Computed values

Within DD-RSH-CAM, interstitial In in brownmillerite Sr2In2O5 [Ima2] (remark: further charges may be stable) is found to have a (+/3+) defect level above the top of the valence band of 2.65 eV, a (+/3+) defect level below the bottom of the conduction band of 0.91 eV, a (0/+) defect level above the top of the valence band of 3.53 eV and a (0/+) defect level below the bottom of the conduction band of 0.03 eV.
A complex of a substitutional C impurity at the O site and a substitutional N impurity at the O site in monoclinic zirconia [#14] was studied in PBE0 (remark: C_O–N_O(+7) may not be converged; a level of C_O–N_O may be missing), where its (5+/7+) defect level above the top of the valence band equals 0.82 eV.
Within HSE06, the H vacancy in C6H4CsNO3 [#14] (site 4e at 0.43 0.12 0.7) is found to have a (0/+) defect level above the top of the valence band of 1.28 eV, a (0/+) defect level below the bottom of the conduction band of 2.50 eV, a (−/0) defect level above the top of the valence band of 2.93 eV and a (−/0) defect level below the bottom of the conduction band of 0.85 eV.
Sb vacancy in MgTa2Ir3Sb3 [Cc] (site 4a at 0.24 0.08 0.76) was studied in r2SCAN with HSE06 band edges (remark: further charges may be stable), where its (0/+) defect level above the top of the valence band equals 0.20 eV, its (0/+) defect level below the bottom of the conduction band equals 1.32 eV, its (−/0) defect level above the top of the valence band equals 0.39 eV, its (−/0) defect level below the bottom of the conduction band equals 1.14 eV, its (2−/−) defect level above the top of the valence band equals 0.97 eV and its (2−/−) defect level below the bottom of the conduction band equals 0.55 eV.